Simulation summary

crystal & symmetry & system & method & calculated bandgap energy [eV] \\
\hline
Rb$_{3}$CrH$_{6}$ & Fm-3m & - & HSE06 & 4.58 \\
Sr$_{3}$Mn$_{2}$NiO$_{9}$ & P-3m1 & - & vdW-DF2 & 0.00 \\
CrTi$_{2}$ZrN$_{4}$ & R3m & (11-20) face, film thickness 6.1 Å & HSE06 & 0.00 \\
Li$_{8}$Pb$_{3}$ & C2/m & (110) face, film thickness 8.1 Å & HISS & 0.00 \\
Au8Ag3 & C2/m & (100) surface, 13.2 Å film & r2SCAN & 0.00 \\
LaBiO$_{2}$Se & P2$_{1}$/m & - & PBEsol & 2.24 \\
SrPtZn & Pnma & (010) face, film thickness 4.4 Å & AM05 & 0.00 \\
GaAl$_{3}$P$_{3}$Bi & R3m & - & HSE06 & 0.79 \\